Computed values

r2SCAN run on F at the Σ11 (113)[1-10] symmetric tilt grain boundary in fcc Ir, substituting for Ir, 1.17 solute atoms per nm² finished: shortest fluorine-iridium distance = 2.04 angstrom, fluorine solute charge by Bader partitioning = -0.65 e, expansion normal to the boundary relative to the clean boundary = -0.01 angstrom